RPBE//rev-vdW-DF2 run on Ru(0001) slab with an AlCl adsorbate layer, cell cross-section 1.02 nm^2 (remark: not checked against measurements; lies above a mixture of thinner and denser layers in rev-vdW-DF2) finished: integral adsorption energy per adsorbate at 2.9 nm⁻² (negative if bound) = -2.68 eV, integral adsorption energy per adsorbate at 3.9 nm⁻² (negative if bound) = -2.66 eV, integral adsorption energy per adsorbate at 5.9 nm⁻² (negative if bound) = -2.72 eV
RPBE on r2SCAN geometries run on α-cristobalite SiO2(101) with 2.4 OSiMe3 and 2.4 OH per nm², recoil ejection of H from the surface, kick along the outward normal to the H atom, which has 1 H-C bond to the surface and is outermost, 1.63 nm² cell at 0 K (remark: not checked against measurements) finished: neutral H removal energy at frozen geometry = 4.75 eV
r2SCAN with semicore states run on a-In-Zn-O (cation ratio In:Zn = 1:3), O atom (bonded to 1 In and 3 Zn at 1.95 to 2.22 Å), defect-free, melt-quenched sample 2 (remark: such values missed their lab check; a learned potential made the glass) finished: oxygen-17 quadrupolar coupling C_Q = 1.52 MHz
r2SCAN on r2SCAN+rVV10 geometries run on vacuum-separated HfO2 (001) slab containing 6 cation planes and constructed from the non-centrosymmetric orthorhombic structure (space group Pca2_1), polar c axis, 1×2 cell, 2 OH⁻ on the P+ face and 2 H⁺ on the P− face, 2 Sc_Hf + 1 V_O per 52 Å² cell, Sc in the outermost cation layer of the P− face (remark: not checked against measurements; sensitive to the arrangement of H) finished: vacuum-level step change ΔΔE_vac (doped minus undoped, positive minus negative side of the polarisation) = 0.03 eV
RPBE + Boltzmann transport run on LuRh3B2 (P6/mmm, hexagonal) (remark: the same calculation in r2SCAN missed its lab check; the mean free path is too short for Boltzmann transport to be reliable) finished: ρ_a(373 K), phonon-limited = 121 μΩ cm, phonon-limited electrical resistivity along c at 373 K = 21.2 μΩ cm, phonon-limited electrical resistivity at 373 K, averaged over directions = 47.2 μΩ cm
r2SCAN+rVV10 run on wz-AlN with Hf and compensating vacancies on 6.25% and 2.08% of the cation lattice sites, respectively, (0001) thin film under 0% biaxial strain, one quasirandom Al44Hf3N48 supercell, monodomain state (remark: not checked against measurements) finished: elastic modulus C11 = 370 GPa, elastic modulus C12 = 140 GPa, elastic modulus C13 = 110 GPa, elastic modulus C33 = 327 GPa, elastic modulus C44 = 111 GPa
HSE06 on r2SCAN geometries run on InGaZnO4 in a low-density amorphous state at 4.75 g/cm³, interstitial H (charge 0; as H on metal; nearest metals Zn at 1.7 Å, Ga at 2.0 Å, Zn at 3.3 Å, Zn at 3.7 Å and In at 3.7 Å) (remark: not checked against measurements; a learned potential made the glass; the structure isn't a minimum in HSE06; this form is never the stable one in HSE06) finished: root-mean-square width of the entire electron spin resonance spectrum arising from indium, gallium and hydrogen hyperfine interactions = 16.0 mT, RMS field spread σ_B of the whole In, Ga and H EPR hyperfine pattern about its center of gravity (largest single-nucleus contribution excluded) = 11.8 mT, participation ratio (PR) of the spin density as a fraction of a roughly 170-atom cell = 0.033
harmonic transition-state theory on optB88-vdW//rev-vdW-DF2 run on the reaction CH3C(CH)OH* → CH3C(CH)O* + H* on Al/Co-terminated CoAl(110) (remark: the same calculation in rev-vdW-DF2 missed its lab check on barriers) finished: log₁₀ of the forward rate constant k_f (s⁻¹) at 200 °C = 10.0, log₁₀ of the forward rate constant k_f (s⁻¹) at 300 °C = 10.6, log₁₀ of the forward rate constant k_f (s⁻¹) at 400 °C = 11.0, log10 of the reverse reaction rate per site in s⁻¹ at unit coverages and 300 °C = 2.3
DFT-PBEsol run on bare β-Si3N4(0001), band of the rock of CH3 bonded to C (mixed with the rock of CH3 bonded to N; rock of CH2 bonded to C and N; the 2nd highest in wavenumber of 4 such; 3 modes per cell) at the reacting site after the step Hf(NEtMe)4 → Hf(NEtMe)3* + NEtMe*, 1.5 nm² cell (remark: not checked against measurements; the product may have lower forms; rough, from few k-points) finished: infrared intensity per cell, sum of the two in-plane polarizations = 51 km/mol
DFT (LDA) run on ZrO2 (polar orthorhombic Pca2₁) doped with In on 6.25% of the cation sublattice and charge-balanced by vacancies on 1.56% of O sites, ε_biax = -2%, (001) film, one Zr30In2O63 SQS, monodomain, axes: 1 long, 3 along P (P = 0 in fluorite) (remark: not checked against measurements) finished: piezoelectric coefficient e31 = -0.42 C/m2, piezoelectric coefficient e32 = -1.65 C/m2, piezoelectric coefficient e15 = 0.09 C/m2, piezoelectric coefficient e24 = 0.89 C/m2
PBE0-D3(BJ)/SMD//B3LYP-D4 run on aqueous cleavage of the Si-O bond of Si(CH3)-O at a corner of the cage Si4O6, whose other corners bear H (a cluster model of a low-k organosilicate) by HF with H3O⁺, explicit solvation by 3 extra waters, 1 molar etchant in preassociated form, associative channel (remark: this method missed its lab check) finished: Gibbs free energy of the reactant complex relative to the separated reactants at 25 °C = 28.9 kJ/mol, free energy of the adduct intermediate relative to the isolated reactants at 25 °C = 71.3 kJ/mol, ΔG(separated reactants → TS2) for Si–O bond cleavage with 2 transfers of H at 25 °C = 75.8 kJ/mol, ΔG_PC relative to isolated reactants (T = 25 °C) = -51.9 kJ/mol
transition-state theory on HSE06-D3(BJ)//r2SCAN+rVV10 with a CCSD(T) cluster correction run on Si(111):H with one H per top Si, etch step (*Si)GeI3 + H(g) → *Si• + GeHI3(g) (H• breaking the last Ge-Si back bond, from the Ge side), 1.15 nm^2 surface supercell (remark: this method missed its lab check on barriers; semilocal DFT tends to lower or remove radicals' barriers) finished: log10 of the rate per empty site in s⁻¹ for gas-phase reactant at 1 Torr crossing the barrier at 25 °C = -0.8, log10 of the rate per empty site in s⁻¹ for gas-phase reactant at 1 Torr crossing the barrier at 250 °C = 1.8, log10 of the rate per empty site in s⁻¹ for gas-phase reactant at 1 Torr crossing the barrier at 600 °C = 3.3
RPBE//rev-vdW-DF2 run on adlayer of atomic Si on Si-terminated IrSi(011) (axes b < a < c), cell cross-section 1.57 nm^2 (remark: not checked against measurements) finished: E_form per adsorbate (mean, 0.6 nm⁻², reference states SiH4(g), H2(g)) = -0.51 eV, E_form per adsorbate (mean, 2.5 nm⁻², reference states SiH4(g), H2(g)) = -0.46 eV, E_form per adsorbate (mean, 7.6 nm⁻², reference states SiH4(g), H2(g)) = -0.28 eV, E_form per adsorbate (mean, 10.2 nm⁻², reference states SiH4(g), H2(g)) = -0.19 eV, E_form per adsorbate (mean, 12.7 nm⁻², reference states SiH4(g), H2(g)) = -0.13 eV, E_form per adsorbate (mean, 16.5 nm⁻², reference states SiH4(g), H2(g)) = -0.03 eV
r2SCAN ΔSCF on r2SCAN+rVV10 geometries run on clean (111) surface of aluminum, O atom (bonded to O, and to Al of the surface; one of 2 alike) of intact adsorbed O3, surface coverage 0.91 nm⁻² (remark: its lab check passed, but had no case like this; at best metastable, as a reacted form is lower) finished: O 1s XPS peak position on a Fermi-referenced binding-energy scale calibrated with one measured line = 530.79 eV
LC-ωPBE-D3(BJ)/SMD//B3LYP-D4 run on Si-O bond-breaking step in wet etching of SiO2 (modeled by the Si(OSiH3)2(OCH3)-OSiH3 cluster) by liquid water, pure water, 3 explicit water molecules added, via the associative pathway (remark: this method missed its lab check; the change with temperature is unreliable) finished: lg(k/s⁻¹) per bond from Eyring theory in pure H2O at 80 °C = -1.3, lg(k/s⁻¹) per bond from Eyring theory in pure H2O at 160 °C = -0.6
B2GP-PLYP-D3(BJ)//ωB97X-D3(BJ) run on gas-phase dissociative electron attachment e⁻ + MeCp → C5H4 (SMILES [C]1C=CC=C1) + CH3⁻, parent molecule: methylcyclopentadienyl radical (remark: not checked against measurements) finished: thermochemical onset at 0 K = 4.50 eV
CCSD(T)//ωB97X-D3(BJ) run on gas-phase ligand-exchange reaction SiF4 + SiH2Cl2 → SiClF3 + SiH2ClF (remark: not checked against measurements) finished: 298 K activation enthalpy for the singlet channel measured from the separated-reactant asymptote = 167.6 kJ/mol
rev-vdW-DF2//r2SCAN+rVV10 run on α-AlF3 (11-20), vacancy left by removing a top Al atom (originally bonded to 5 F) and 3 F, 1.39 nm^2 surface supercell (remark: not checked against measurements) finished: change in energy once the other metal atoms can change sites = -0.84 eV
B2GP-PLYP-D3(BJ)//ωB97X-D3(BJ) run on gas-phase dissociative ionization e⁻ + In(EtCp)Me2 → In(EtCp)Me⁺ + CH3 + 2 e⁻ (remark: not checked against measurements) finished: thermochemical onset at 0 K = 8.14 eV
DFT-r2SCAN run on substitutional N at the O site in a-InGaZnO with In:Ga:Zn = 3:1:1, at an O site with original In–O bond lengths of 2.09, 2.12 and 2.15 Å (remark: a learned potential made the glass; not checked against measurements, and a related check on crystals missed; one site in one model) finished: (1+/1-) CTL above the VBM = 0.97 eV
DFT-HSE06 run on alpha-germanium selenide (Pnma, orthorhombic), interstitial Al (Al(i)) (remark: a lower state may be missing; this method missed its lab check) finished: (3+/1+) CTL above the VBM = 0.46 eV, (3+/1+) CTL below the CBM = 0.89 eV
DFT-HSE06 run on Y2Ir3Ge5 (Ibam, orthorhombic), relaxed using the r2SCAN functional, c the shortest axis and b the longest finished: resistivity–mean free path product for transport along a, constant-λ approximation = 33.5 ×10⁻¹⁶ Ω m², ρλ along the b axis at constant λ = 26.7 ×10⁻¹⁶ Ω m², product of bulk resistivity and electron mean free path for current along c, with constant mean free path = 30.4 ×10⁻¹⁶ Ω m², ρλ product (constant mean free path, from the direction-averaged conductivity) = 29.9 ×10⁻¹⁶ Ω m²
PBEsol ΔSCF on r2SCAN geometries run on gallium nitride, Mg–vacancy complex (Mg(Ga)–Va(N)), charge +2, atom: N with 3 Ga at 1.90 to 1.94 Å and 1 Mg at 1.97 Å, 2.0 Å from the defect (remark: such values missed their lab check) finished: N 1s core-level shift relative to the perfect crystal = 0.13 eV
binary-encounter-Bethe (BEB) theory on Hartree-Fock orbitals with an ωB97M-V threshold run on gaseous ZrFCl, name: chlorofluorozirconium (remark: not checked against measurements; its ionization threshold is unsure; Hartree-Fock's electronic state may differ from DFT's) finished: total cross section for ionization by electron impact at 50 eV = 8.27 Å², total cross section for ionization by electron impact at 70 eV = 8.66 Å², total cross section for ionization by electron impact at 100 eV = 8.42 Å², total cross section for ionization by electron impact at 200 eV = 6.75 Å², total cross section for ionization by electron impact at 500 eV = 4.03 Å², total cross section for ionization by electron impact at 1000 eV = 2.46 Å²